DFT results

Compound  Case  Method  Remark  Result
bare Ru(0001) versus hydroxylated wurtzite ZnO(0001), with 5.6 bridging OH per nm²  initial uptake of bis(ethylcyclopentadienyl)ruthenium with no inhibitor, precursor partial pressure 10 Pa  transition-state theory on r2SCAN+rVV10 (no better than guessing on published processes)  this method missed its lab check on sticking probabilities; first steps on ideal surfaces, not a film's selectivity; this approach missed its lab check on selectivity; uptake on Ru(0001) may be too high; uptake on ZnO may be too high  decadic logarithm of the uptake rate ratio r(Ru(0001))/r(ZnO) at 150 °C 10.4
bare copper(111)  reaction Ru(acac)2(CO)2 → Ru(acac)(CO)2* + acac* (Ru(acac)2(CO)2 = bis(acetylacetonato)dicarbonylruthenium) at a full inhibitor layer of aniline (bound by aniline → C6H6N* + ½ H2; 5.4 per nm²), less one molecule per cell,, slab cell with a surface area of 1.48 nm²  r2SCAN+rVV10  not checked against measurements; a product has no bond to the surface, and might desorb; a surface atom is drawn up, over an unknown barrier; the inhibitors move aside, over an unknown barrier  reaction energy before product desorption, relative to the separated reactants 1.65 eV
bare tungsten(110)  reaction TaCl5 → TaCl4* + Cl* at a full inhibitor layer of butanethiol (bound by BuSH → C4H9S* + ½ H2; 6.1 per nm²), slab cell with a surface area of 1.48 nm²  r2SCAN+rVV10  an unconfirmed saddle; the inhibitors move aside, over an unknown barrier  TS bond length of the reacting Ta–Cl pair 2.92 Å; TS bond length of the reacting Ta–W pair 2.86 Å; TS bond length of the reacting Cl–W pair 2.57 Å
(0001)-oriented hexagonal La2O3 with a hydroxyl-terminated surface carrying 10.0 OH sites per nm²  reaction [C6H6N]* + Ru(EtCp)2 → EtCp* + [C6H6N]Ru(EtCp) (Ru(EtCp)2 = bis(ethylcyclopentadienyl)ruthenium) at a full inhibitor layer of aniline (bound by aniline + OH* → C6H6N* + H2O; 3.3 per nm²), less one molecule per cell,, 1.20 nm² supercell, gas pressure 10 Pa  transition-state theory on r2SCAN+rVV10  not checked against measurements; from a constrained structure, not a true saddle; the constraint may raise the top; the slab has a lower form; the surface has many forms, and lower ones may exist; the true top may be higher; with estimated vibrations  log10 of the frequency factor for reaction of the adsorbed molecule in s⁻¹ at 250 °C 12.8; log10(k/s⁻¹) from the adsorbed state at 250 °C -27.9
bare molybdenum(110)  reaction [C8H17O3P]H* + MoCl5 → [C8H17O3P]MoCl4* + HCl at a full inhibitor layer of octylphosphonic acid (bound by OctPO3H2 → PC8H18O3* + ½ H2; 5.9 per nm²), slab cell with a surface area of 1.54 nm²  rev-vdW-DF2//r2SCAN+rVV10  not checked against measurements; from a constrained structure, not a true saddle; the adsorbed precursor is ionized, so this holds only at about one per cell  ΔE‡ (from the adsorbed state) 8.11 eV
a-Al2O3 (7.2 OH/nm²)  reaction O-[C3H9Si]* + InCp → O-In* + [C3H9Si]C5H5 (InCp = (cyclopentadienyl)indium) at a full inhibitor layer of (dimethylamino)trimethylsilane (bound by SiMe3(NMe2) + H* → SiC3H9* + C2H7N; 2.7 per nm²), 1.11 nm² supercell, gas pressure 10 Pa  transition-state theory on r2SCAN+rVV10  not checked against measurements; an unconfirmed saddle; one patch of a glass that a learned potential made; the slab has a lower form; with estimated vibrations  log10 of the frequency factor for reaction of the adsorbed molecule in s⁻¹ at 250 °C 12.5; log10(k/s⁻¹) from the adsorbed state at 250 °C -10.5
amorphous HfO2 with 6.7 OH per nm²  tris(methylcyclopentadienyl)yttrium adsorbed on a full inhibitor layer of butanethiol (bound by BuSH + OH* → C4H9S* + H2O; 3.3 per nm²), less one molecule per cell,, 1.19 nm² cell, gas at 10 Pa  transition-state theory on HSE06-D3(BJ)//r2SCAN+rVV10  not checked against measurements; one patch of a glass that a learned potential made; with estimated vibrations  lg θ_eq for molecular adsorption at 250 °C, with no reactions considered -1.9
bare ruthenium(0001)  HfCl4 adsorbed on a full inhibitor layer of 1-octanethiol (bound by OctSH → C8H17S* + ½ H2; 5.7 per nm²), 1.57 nm² supercell, gas pressure 10 Pa  transition-state theory on optB88-vdW//r2SCAN+rVV10  not checked against measurements; with estimated vibrations  lg θ_eq for molecular adsorption at 250 °C, with no reactions considered -9.5
a-Si3N4 with an areal density of 4.3 per nm² for NH2 and 4.3 per nm² for NH  reaction N-H* + Ir(MeCp)(chd) → N-Ir(chd)* + MeCpH (Ir(MeCp)(chd) = (1,3-cyclohexadiene)(methylcyclopentadienyl)iridium), 1.16 nm² supercell, gas pressure 10 Pa  transition-state theory on ωB97M-V//r2SCAN+rVV10  r2SCAN+rVV10 missed its lab check on sticking probabilities; a higher saddle may lie on the way; includes a surface proton's move; its edge-sharing tetrahedra may be unusually reactive; one patch of a glass that a learned potential made; the slab has a lower form  log10 of the net rate per site in s⁻¹ at 150 °C, ignoring competing reactions -15.8; log10 of the net rate per site in s⁻¹ at 250 °C, ignoring competing reactions -13.3; log10 of the net rate per site in s⁻¹ at 350 °C, ignoring competing reactions -11.5; log10 of the net rate per site in s⁻¹ at 450 °C, ignoring competing reactions -10.2
bare TiN(100)  reaction [C2H5S2]* + MoCl5 → Cl* + [C2H5S2]MoCl4* at a full inhibitor layer of 1,2-ethanedithiol (bound by ethanedithiol → C2H5S2* + ½ H2; 3.4 per nm²), less one molecule per cell,, 1.78 nm² cell, gas at 10 Pa  transition-state theory on optB88-vdW//r2SCAN+rVV10  not checked against measurements; from a constrained structure, not a true saddle; no saddle was found; the reference layer relaxed to a lower form; with estimated vibrations  log10 of the gross forward rate per site in s⁻¹ at 400 °C, not corrected for the reverse reaction 4.1
bare platinum(111)  reaction Hf(OiPr)4 → C12H27HfO4* + H* (by C-H scission; Hf(OiPr)4 = tetraisopropoxohafnium), slab cell with a surface area of 1.67 nm²  RPBE//r2SCAN+rVV10  not checked against measurements; its electronic state is in doubt  ΔE_rxn (separated reactants → adsorbed products, surface annealed) 0.73 eV
a-SiO2 (4.1 OH/nm²)  tricarbonyl(trimethylenemethane)ruthenium adsorbed on a full inhibitor layer of phenol (bound by phenol + OH* → C6H5O* + H2O; 4.1 per nm²), less one molecule per cell,, 1.45 nm² supercell, gas pressure 10 Pa  transition-state theory on HSE06-D3(BJ)//r2SCAN+rVV10  not checked against measurements; one patch of a glass that a learned potential made; the slab has a lower form; with estimated vibrations  lg θ_eq for molecular adsorption at 250 °C, with no reactions considered -8.0